{"compound": "ordered Rb0.75K0.25Cl2", "space_group": "P1", "method": "PET-MAD-S 1.6 (machine-learned potential)", "cell volume per atom [Å³/atom]": 35}
{"compound": "AlZn2La3", "system": "film with its surfaces parallel to the (110) planes, thickness of about 13 Å, with substitution of the outermost Al by In", "method": "HSE06", "near-Fermi-level density of states (DOS, window half-width ≈ 0.2 eV) [states/eV per atom]": 0.564}
{"compound": "Pd2NiSi4", "space_group": "C2/m", "method": "r²SCAN", "formation enthalpy [eV atom⁻¹]": -0.3}
{"compound": "Sn2WMo2S10", "space_group": "Cm", "system": "sheet, 1 layer", "method": "LDA", "ionization potential [eV]": 5.9}
{"compound": "ZnIrBa2O6", "space_group": "Fm-3m", "system": "Cl replacing O (Cl_O), substituted fraction x = 1/18", "method": "HSE06", "remark": "not the ground state", "total magnetization of the cell [μB]": 8, "highest spin moment of any atom [μB]": 1.414}
{"compound": "Pd3Pt3Mo", "space_group": "P63/m", "system": "(0001) surface plane, d_slab = 6.7 Å", "method": "optB88-vdW", "near-Fermi-level density of states (DOS, window half-width ≈ 0.2 eV) [states/eV per atom]": 0.829}
{"compound": "Sc4O", "space_group": "Pm-3m", "system": "W replacing Sc (W_Sc) (12-fold site), substituted fraction x = 1/32", "method": "r²SCAN", "ΔE_sub [eV]": 0.1}
{"compound": "V2Se3", "space_group": "P21/m", "system": "Sb replacing Se (Sb_Se) (3-fold site), substituted fraction x = 1/18", "method": "LDA", "remark": "doubtful: it includes the strain energy of another functional's geometry", "ΔE_sub [eV]": 1.7}
{"compound": "CoPdAg2F6", "space_group": "P-1", "method": "PBEsol", "softest optical mode frequency at q = 0 (negative if unstable) [1/cm]": 65.95}
{"compound": "rutile RuO2", "system": "Cd replacing Ru (Cd_Ru), 12.5% Cd doping", "method": "r²SCAN", "remark": "doubtful: the average over energy may be far from the value at the Fermi level itself, and can even change the other way", "near-Fermi-level density of states (DOS, window half-width ≈ 0.4 eV) [states/eV per atom]": 0.571}
{"compound": "D019 SnTi3", "space_group": "P63/mmc", "system": "(10-10) surface plane, d_slab = 5.1 Å", "method": "BEEF-vdW", "remark": "doubtful: it includes the strain energy of another functional's geometry", "surface energy per unit area [J m⁻²]": 1.6}
{"compound": "CaGeO3 perovskite", "space_group": "Pnma", "method": "LDA", "calculated max. energy gap near EF [eV]": 2.270, "calculated gap between the highest occupied and lowest unoccupied levels [eV]": 2.270}
{"compound": "MgPb2I6", "space_group": "C2/m", "system": "sheet, 1 layer", "method": "rVV10", "calculated Eg (direct) [eV]": 2.924}
{"compound": "L12 PtFe3", "space_group": "Pm-3m", "system": "Ir replacing Pt (Ir_Pt), substituted fraction x = 1/8", "method": "r2SCAN+rVV10", "near-Fermi-level density of states (DOS, window half-width ≈ 0.4 eV) [states/eV per atom]": 0.844, "spin polarisation near the Fermi level [%]": -73.41, "total magnetization of the cell [μB]": 74.97, "highest spin moment of any atom [μB]": 3.098}
{"compound": "Y3Sc3C2", "space_group": "C2", "method": "r2SCAN-L", "remark": "doubtful: it includes the strain energy of another functional's geometry", "enthalpy of mixing ΔH_mix from the Immm end members Y3C and Sc3C [meV atom⁻¹]": 32.26}
{"compound": "Zn14AlCd9O24", "space_group": "P31m", "method": "r²SCAN", "a [Å]": 5.776, "c-axis length [Å]": 22.06}
{"compound": "ZnRh5Mo4", "space_group": "P4/mmm", "system": "(1 1 0) surface plane, d_slab = 3.9 Å", "method": "WC", "remark": "doubtful: it includes the strain energy of another functional's geometry", "surface energy per unit area [J m⁻²]": 2.9}
{"compound": "Ir2Sc4Si", "space_group": "R-3m", "method": "PBEsol", "formation enthalpy [eV atom⁻¹]": -0.8}
{"compound": "NbCsCl6", "space_group": "R-3m", "method": "r²SCAN", "a [Å]": 6.924, "c-axis length [Å]": 18.86}
{"compound": "RhLa3Se2", "space_group": "I4/mmm", "system": "(1 1 0) surface plane, d_slab = 12.1 Å", "method": "BEEF-vdW", "workfunction [eV]": 2.9}
{"compound": "Li2H6PtO6", "space_group": "P-3", "method": "HSE06+D3", "calculated band gap [eV]": 4.6}
{"compound": "KSb2Se4", "space_group": "P-1", "system": "neutral Se on the Sb site (Se_Sb) (3-fold site), supercell size: 28 atoms", "method": "TASK", "calculated max. energy gap near EF [eV]": 0.801, "calculated gap between the highest occupied and lowest unoccupied levels [eV]": 0.000}
{"compound": "Pd4Hf3Ge2Si2", "space_group": "C2/m", "system": "neutral Si on the Pd site (Si_Pd), relative to the pure elements, supercell of 33 atoms", "method": "MACE-MPA-0 (machine-learned potential)", "formation enthalpy [eV]": 1.7}
{"compound": "La2BaO2", "space_group": "I4/mmm", "system": "(1 0 1) surface plane, d_slab = 12.2 Å", "method": "AM05", "remark": "doubtful: it includes the strain energy of another functional's geometry", "surface energy per unit area [J m⁻²]": 0.7}